First-principles data

Task: estimate the r²SCAN+rVV10 result for PbO in Pmn21.
Answer: shear modulus of elasticity 12.2 GPa, Young's modulus E 31.9 GPa, Poisson's ratio ν 0.31, volumetric mass density 9.86 g/cc, bulk modulus 24.9 GPa and A^U 3.3
Experimentally, PbO (massicot, Pbcm) has a bulk modulus of 23 GPa (compression). Experimentally, PbO (phase not stated) has a density of 9.6 g/cm³.

Q: What does r²SCAN+U give for CaLaCuFeO6 in Pc?
A: The shear modulus of elasticity is 72.5 GPa, the Young's modulus E is 190 GPa, the Poisson's ratio ν is 0.31, the volumetric mass density is 5.86 g/cc, the bulk modulus is 164 GPa and the A^U is 0.21.

Task: estimate the r²SCAN result for Ca2PdSnO6 in P21/c.
Answer: shear modulus of elasticity 79.7 GPa, Young's modulus E 206 GPa, Poisson's ratio ν 0.29, volumetric mass density 5.60 g/cc, bulk modulus 168 GPa and A^U 0.20

Q: What does r²SCAN give for Sr2BN2Cl in Pnma?
A: The shear modulus of elasticity is 19.9 GPa, the Young's modulus E is 53.5 GPa, the Poisson's ratio ν is 0.34, the volumetric mass density is 3.46 g/cc, the bulk modulus is 56.8 GPa and the A^U is 0.34.
Measurements on Sr2BN2Cl (orthorhombic) find a density of 3.501 g/cm³ (X-ray density).

Q: What does r²SCAN give for Ti3CPN in P-3m1?
A: The shear modulus of elasticity is 152 GPa, the Young's modulus E is 370 GPa, the Poisson's ratio ν is 0.22, the volumetric mass density is 4.84 g/cc, the bulk modulus is 220 GPa and the A^U is 0.17.

Task: estimate the r²SCAN result for K2CeSi6O15 in C2/c.
Answer: shear modulus of elasticity 19.6 GPa, Young's modulus E 51.5 GPa, Poisson's ratio ν 0.31, volumetric mass density 3.08 g/cc, bulk modulus 45.1 GPa and A^U 3.9

Task: estimate the r²SCAN result for TaRh6Pt2 in C2/m.
Answer: shear modulus of elasticity 138 GPa, Young's modulus E 355 GPa, Poisson's ratio ν 0.29, volumetric mass density 15.2 g/cc, bulk modulus 278 GPa and A^U 0.41

Q: What does r²SCAN give for LaRhSn in P-62m?
A: The shear modulus of elasticity is 33.5 GPa, the Young's modulus E is 90.4 GPa, the Poisson's ratio ν is 0.35, the volumetric mass density is 8.66 g/cc, the bulk modulus is 99.5 GPa and the A^U is 0.29.

Q: What does r²SCAN give for Ge3Se4 in C2/m?
A: The shear modulus of elasticity is 23.5 GPa, the Young's modulus E is 61.1 GPa, the Poisson's ratio ν is 0.30, the volumetric mass density is 5.50 g/cc, the bulk modulus is 50.7 GPa and the A^U is 0.49.

Task: estimate the r²SCAN+U result for MnTi(SO4)3 in R3c.
Answer: shear modulus of elasticity 30.8 GPa, Young's modulus E 78.4 GPa, Poisson's ratio ν 0.27, volumetric mass density 2.76 g/cc, bulk modulus 44.8 GPa and A^U 3.5

Task: estimate the r²SCAN result for SrCaRhCu in Amm2.
Answer: shear modulus of elasticity 20.6 GPa, Young's modulus E 52.7 GPa, Poisson's ratio ν 0.28, volumetric mass density 4.93 g/cc, bulk modulus 39.7 GPa and A^U 0.42

Q: What does r²SCAN+rVV10 give for SnAs2Se4 in R-3m?
A: The shear modulus of elasticity is 25.3 GPa, the Young's modulus E is 63.2 GPa, the Poisson's ratio ν is 0.25, the volumetric mass density is 5.79 g/cc, the bulk modulus is 38.4 GPa and the A^U is 1.2.